{"formula": "Pd(acac)2 adsorbed on α-cristobalite SiO2(101) with 4.9 single silanols per nm²", "case": "coverage 0.61 per nm², intact", "xc": "r²SCAN+rVV10", "surface preparation energy (distortion to the adsorption geometry) [eV]": 0.40, "adsorbate preparation energy [eV]": 0.10, "adsorbate-surface interaction energy relative to the deformed fragments [eV]": -2.04, "E_ads,nl (nonlocal dispersion part of the adsorption energy) [eV]": -0.66}